Cu3ZnV4O14 (P1) was studied in r2SCAN+U, where its bulk modulus equals 72 GPa.

ScSbO4 (Cmmm, #65) was studied in DFT (r2SCAN), where its bulk modulus equals 193 GPa.

Sc3CdO (Pm-3m, #221) was studied in r2SCAN+rVV10, where its bulk modulus equals 108 GPa.

Within DFT (r2SCAN), Mn3Nb6O11 (P-3m1) is found to have a bulk modulus of 196 GPa.

Hf3Zn3O (Fd-3m) was studied in r2SCAN+rVV10, where its bulk modulus equals 148 GPa.

Within DFT-LDA, LiPt7 (Fm-3m, #225) is found to have a bulk modulus of 273 GPa.

Within DFT (r2SCAN), Sc3Ir5Si2 (P4/mbm) is found to have a bulk modulus of 204 GPa.

Within r2SCAN+U, Cd(VO)2(PO4)2 (P21/c) is found to have a bulk modulus of 98 GPa.

Within DFT (r2SCAN), titanite-type CaAlSiO4F is found to have a bulk modulus of 140 GPa.

ZrNbN2 (P4/mmm, #123) was studied in r2SCAN+rVV10, where its bulk modulus equals 295 GPa.

NaTlO2 (R-3m, #166) was studied in r2SCAN+rVV10, where its bulk modulus equals 92 GPa.

Ba3LaMn2O8 (Amm2) was studied in DFT (r2SCAN), where its bulk modulus equals 122 GPa.

Pd6SnSb (P4/mmm, #123) was studied in DFT (r2SCAN), where its bulk modulus equals 162 GPa.

DyInO3 (P63cm) was studied in DFT (r2SCAN), where its bulk modulus equals 162 GPa.

ZrCuSn (Pnma, #62) was studied in r2SCAN+rVV10, where its bulk modulus equals 126 GPa.

Sc2BiS (Pnma) was studied in DFT (r2SCAN), where its bulk modulus equals 77 GPa.

Within DFT (r2SCAN), Cd15IrO8Te8 (P1) is found to have a bulk modulus of 58 GPa.

RbNa5As2 (P3m1, #156) was studied in r2SCAN+rVV10, where its bulk modulus equals 18 GPa.

Within DFT (r2SCAN), YPd8 (I4/mmm) is found to have a bulk modulus of 159 GPa.

Within r2SCAN+rVV10, SrTcP (P4/nmm) is found to have a bulk modulus of 39 GPa.

CuCrO2 (R-3m, #166) was studied in r2SCAN+U, where its bulk modulus equals 170 GPa. In experiments on it, the bulk modulus is 156 GPa (delafossite, powder, 298 K, 3rd-order Birch-Murnaghan fit, high-pressure XRD).

Within DFT (r2SCAN), Hf2ZrSnN (Cmcm, #63) is found to have a bulk modulus of 154 GPa.

ZnCoFe4O8 (F-43m, #216) was studied in DFT (r2SCAN), where its bulk modulus equals 182 GPa.

CaPd4Au3 (Pmma) was studied in DFT (r2SCAN), where its bulk modulus equals 124 GPa.